Computed values

crystal; space group; system; theory; vibrational energy ħω of P in the fixed host (lowest of three modes) [meV]; vibrational energy ħω of P in the fixed host (middle of three modes) [meV]; vibrational energy ħω of P in the fixed host (highest of three modes) [meV]
NiSi; Pnma; P migration by the interstitial mechanism, at rest P takes a site of Ni and pushes that atom out, at the highest saddle for diffusion along [010], P next to 4 Si and 6 Ni; DFT (r2SCAN); 38; 44; 47